Computed values

At the r2SCAN+rVV10 level, Ca2LaInSe4 [P2/m] shows a calcium phonon band centre of 164 cm⁻¹, a lanthanum phonon band centre of 102 cm⁻¹, an indium phonon band centre of 73 cm⁻¹ and a selenium phonon band centre of 115 cm⁻¹.
At the DFT-r2SCAN level, YWB4 [Pbam] shows an yttrium phonon band centre of 192 cm⁻¹, a tungsten phonon band centre of 185 cm⁻¹ and a boron phonon band centre of 613 cm⁻¹.
According to r2SCAN+U, La2CoCrO6 [P21/c] has a lanthanum phonon band centre of 134 cm⁻¹, a cobalt phonon band centre of 319 cm⁻¹, a chromium phonon band centre of 320 cm⁻¹ and an oxygen phonon band centre of 410 cm⁻¹.
At the DFT-r2SCAN level, Na3AlAs2 [Ibam] shows a sodium phonon band centre of 144 cm⁻¹, an aluminum phonon band centre of 275 cm⁻¹ and an arsenic phonon band centre of 137 cm⁻¹.
At the r2SCAN+U level, Rb2Ni(SO4)2·6H2O Tutton salt shows a rubidium phonon band centre of 74 cm⁻¹, a nickel phonon band centre of 213 cm⁻¹, a hydrogen phonon band centre of 1713 cm⁻¹, a sulfur phonon band centre of 672 cm⁻¹ and an oxygen phonon band centre of 457 cm⁻¹.
At the DFT-r2SCAN level, HoAuSn [F-43m] shows a mean vibrational frequency of 111 cm⁻¹, a ΘD from the first moment of the phonon DOS of 212 K, a largest gap in the phonon spectrum of 0 cm⁻¹, a vibrational zero-point energy of 20.6 meV/atom and an isochoric specific heat capacity (298 K) of 0.152 J/g·K.
According to DFT-r2SCAN, stannite-type Cu2HgSnSe4 has a mean vibrational frequency of 127 cm⁻¹, a ΘD from the first moment of the phonon DOS of 244 K, a largest gap in the phonon spectrum of 23 cm⁻¹, a vibrational zero-point energy of 23.7 meV/atom and an isochoric specific heat capacity (298 K) of 0.252 J/g·K.
At the r2SCAN+rVV10 level, InBr3 (indium(III) bromide) [C2/m] shows an indium phonon band centre of 123 cm⁻¹ and a bromine phonon band centre of 111 cm⁻¹.